With rev-vdW-DF2, we obtain for Ir(111) with adsorbed cyclo-CCH(O)CH2CH2CCHCH2CH2 a minimum bond length from adsorbed-species oxygen to surface iridium of 1.97 angstrom, a minimum bond length from adsorbed-species carbon to surface iridium of 2.08 angstrom, a minimum bond length from adsorbed-species hydrogen to surface iridium of 1.93 angstrom, a d_O–C of the adsorbed species of 1.41 angstrom, a d_max(C-C) within the adsorbate of 1.55 angstrom and a d_C–H of the adsorbed species of 1.15 angstrom.